First-principles data

rev-vdW-DF2 predicts that CuAu2AgIn (P3m1) (remark: doubtful: it includes the strain energy of another functional's geometry) has an enthalpy of formation of 0.01 eV per atom.
PET-MAD-S 1.6 (machine-learned potential) gives Y2Se3 (R-3c) a cell volume per atom of 29.0 Å³/atom.
r²SCAN predicts that CdSiN2 (I-42d) (-1.2% biaxial strain in the (001) plane) has a softest optical mode frequency at q = 0 (negative if unstable) of 129.4 1/cm, a mean electronic dielectric constant ε∞ of 5.312, a n∞ (orientational average) of 2.305 and a Δn (ne − no) of -0.062.
vdW-DF3-opt2 predicts that Zr3Sc2Zn (P4/mmm) has a cell volume per atom of 21.2 Å³/atom.
GGA-PBEsol predicts that FeMnO3 (R-3) has an enthalpy of formation of -1.55 eV per atom.
r²SCAN gives Rb2PdF2IBr (Pm) a conduction-band effective mass of 1.01 m0.
r²SCAN predicts that Mg4ZnO5 (I4/mmm) (at 12 GPa) has a volumetric change of -5.870 %.
WC gives Ge5C (P21) a calculated E_gap of 0.00 eV.
GGA-PBEsol gives Mg3Al (Fmmm) a cell volume per atom of 20.7 Å³/atom.
PET-OMAD-S (machine-learned potential) predicts that Ti5Pt3 (Im-3m) has a softest optical mode frequency at q = 0 (negative if unstable) of -46.48 1/cm.
HSE06+D3(BJ) predicts that HfPt2Se5Te (P3m1) (-0.8% biaxial strain in the (0001) plane) has a calculated E_gap of 0.41 eV.
r²SCAN gives Cs2LiBiCl6 (Fm-3m) a softest optical mode frequency at q = 0 (negative if unstable) of 36.97 1/cm.
r²SCAN predicts that Au2AgZn (P4/mmm) (at 12 GPa) has a softest optical mode frequency at q = 0 (negative if unstable) of 73.93 1/cm.
MACE-MPA-0 (machine-learned potential) predicts that Ta4W3 (I4/mmm) has a Hill-averaged shear modulus GH of 88.03 GPa, an isotropic Young's modulus in the Voigt–Reuss–Hill (VRH) scheme of 238.9 GPa, a C11 of 439.5 GPa, a C12 of 197.8 GPa, a C13 of 198.9 GPa and a C33 of 437.1 GPa.
PET-OMAD-S (machine-learned potential) gives ZrGeSb (P4/nmm) a cell volume per atom of 20.6 Å³/atom.
MS0 gives Ga2AlP2As (P3m1) (+3.6% biaxial strain in the (0001) plane, other dimensions held) a ΔE vs. the undeformed cell of 28.35 meV atom⁻¹ and an avg. in-plane stress (+ = tension) of 6.056 GPa.
r²SCAN gives TaRu3Al2 (P4/mmm) (remark: without LO-TO splitting) a maximum zone-center phonon frequency (no LO-TO splitting) of 393 1/cm.
r²SCAN gives ZrTiCSe (P-6m2) an e-ph resistivity at room temperature (I ∥ ab) of 19.33 μΩ cm, a c-axis ρe-ph at room temperature of 37.43 μΩ cm, an e-ph coupling constant of 0.152 and an electronic MFP λe (T = 300 K) of 16.33 nm.
HISS+SOC gives LaThN2I (P21/m) (at 3 GPa) a calculated E_gap of 3.14 eV.
GGA-PBEsol predicts that TiAgGa (Amm2) has a cell volume per atom of 16.0 Å³/atom.
rVV10 gives CdHg3O4 (Pm) (+2% biaxial strain in the (010) plane) a cell volume per atom of 16.4 Å³/atom.
r²SCAN gives PbHg2Zn2Se5 (I-4m2) an enthalpy of formation of -0.49 eV per atom.
r²SCAN predicts that TaTiMn4 (F-43m) (remark: doubtful) has a magnetic moment per atom of 0.89 μB per atom.
r2SCAN+rVV10 predicts that Na2NiZnO4 (P2/m) (-2.4% uniaxial strain along [100]) has a cell volume per atom of 9.8 Å³/atom.
HISS gives VTiCN (R3m) a mean density of states in a window of roughly ±0.2 eV centred on EF of 0.281 states/eV per atom and a ⟨vF⟩ of 6.058 10⁵ m/s.
B3PW91 gives CsPSSe2 (Immm) a calculated E_gap of 2.85 eV.
GGA-PBEsol gives TaNb2W2Mo (Cmmm) an enthalpy of formation of -0.07 eV per atom.
GGA-PBEsol gives CsBeP (P63/mmc) a Hill-averaged shear modulus GH of 33.57 GPa, an isotropic Young's modulus in the Voigt–Reuss–Hill (VRH) scheme of 80.68 GPa, a C11 of 116.5 GPa, a C12 of 28.68 GPa and a C13 of 6.64 GPa.
GGA-PBEsol predicts that LaCuSb (P63/mmc) has an orientationally averaged ρλ figure of merit of 15.51 10⁻¹⁶ Ω m², a basal-plane resistivity scaling figure of merit (ρ0λ) of 14.16 10⁻¹⁶ Ω m², an out-of-plane (c-axis) ρλ product of 19.13 10⁻¹⁶ Ω m², a Poisson's ratio from the Hill-averaged bulk and shear moduli of 0.258, a longitudinal sound velocity vl (polycrystalline) of 4.402 km/s and an aggregate shear-wave velocity VS of 2.514 km/s.
AM05 predicts that AgIn (P4/nmm) (remark: doubtful) has a ⟨vF⟩ of 10.37 10⁵ m/s.
MACE-MPA-0 (machine-learned potential) gives Cu2CdSnSSe3 (Cm) (+2% uniaxial strain along [010]) a softest optical mode frequency at q = 0 (negative if unstable) of 51.12 1/cm.
HSE gives Ag2GeCdCl6 (R3) a density of 4.115 g/cm³, a mean NN distance of 2.623 Å, an a of 6.849 Å, a unit-cell edge length c of 18.28 Å and an average nearest-neighbor distance at the 6-coordinate Ge site of 2.689 Å.